DFT results

| Formula | Space group | Case | Functional | Remark | Result |
|---|---|---|---|---|---|
| SiO₂(101) (α-cristobalite, 4.9 single silanols/nm²) | - | band of the skeletal bend at C bonded to O and Ru (mixed with the skeletal bend at Ru bonded to seven C and O; the 3rd highest in wavenumber of 3 such; one mode per cell) at the reacting site after the step O-H* + RuCpEt(CO)2 → O-Ru(C5H5)(CO)2* + C2H6, cell covering 1.6 square nanometres | DFT (PBEsol) | such values missed their lab check in r2SCAN+rVV10; the product may have lower forms | harmonic wavenumber 447 cm-1 |
| adsorbed AlH(CH₃)₂ on the Al/Ni-terminated (110) surface of NiAl at a cyclopentadienyl precoverage of 2.4 nm⁻² | - | 1.64 nm² of surface per periodic cell | rev-vdW-DF2 | this method missed its lab check on clean surfaces; the layer rearranges into a higher form than its reference, and a lower one may exist; the search may have missed a lower arrangement of the layer | adsorption energy (negative if bound) -1.74 eV |
| the aqueous cleavage of the Si-C bond of Si(OH)3-CH2SiH3 (a cluster model of SiC or SiCO) by water | - | 6 further explicit waters, in pure water, associative path | B3LYP-D4/C-PCM | this method missed its lab check | Gibbs energy rise at 25 °C (between the two points that set ωB97M-V's barrier) 182.6 kJ/mol |
| NiSi₂ | Fm3̄m | Ge on Si's site near Si on Ni's site | r2SCAN meta-GGA | not checked against measurements; the real crystal may never be dilute in its defects | formation energy relative to that of Ge on Ni's site -0.70 eV |